Computed values

Calculations on Cs2AgAuTiS4 in C222 with PBEsol+DMFT yield a largest persistent d-electron local moment in the paramagnet of 0.050 Bohr magnetons and a largest instantaneous d-shell moment m_inst of 1.494 Bohr magnetons.

Calculations on the Ni-Al compound NiAl2 in P-3m1, no. 164 with PBEsol+DMFT yield a largest persistent d-electron local moment in the paramagnet of 0.044 Bohr magnetons, a largest instantaneous d-shell moment m_inst of 0.946 Bohr magnetons and a mass enhancement factor of 1.120.

With PBEsol+DMFT, we obtain for NbMo2Si6 (niobium molybdenum silicide) in C222, no. 21 a largest persistent d-electron local moment in the paramagnet of 0.091 Bohr magnetons, a largest instantaneous d-shell moment m_inst of 1.700 Bohr magnetons and a mass enhancement factor of 1.082.

Calculations on LiNi2Sb in Fm-3m with PBEsol+DMFT yield a largest persistent d-electron local moment in the paramagnet of 0.083 Bohr magnetons, a largest instantaneous d-shell moment m_inst of 0.919 Bohr magnetons and a mass enhancement factor of 1.355.